DFT results

## Sc3Zr2Bi3 in P63/mcm
GGA-PBE results
volume: 24.5 Å³ per atom

## TmPt4Al in I4/mmm
r²SCAN results
volume: 15.9 Å³ per atom

## MgCdGeSe4 in Pnma
r²SCAN results
volume: 25.1 Å³ per atom

## BaPb2F6 in Immm
r²SCAN results
volume: 18.1 Å³ per atom